Simulation summary

## reaction MoCpN(CO)* → MoCpN* + CO* on Mo(110) precovered with 10.7 O per nm², simulation cell of 1.12 nm² in the surface plane
rev-vdW-DF2 results
remark: the layer has a lower arrangement that the search missed; the barrier may be far too high, as the path may not begin at the reactant's lowest pose; the layer rearranges into a higher form than its reference, and a lower one may exist
Mo-C distance in the transition state (breaking bond): 3.13 Å
magnitude of the transition state's imaginary frequency (rigid slab): 104 cm-1
net Bader charge on the adsorbate in the transition state: -0.49 e
zero-point correction to the forward barrier: -0.01 eV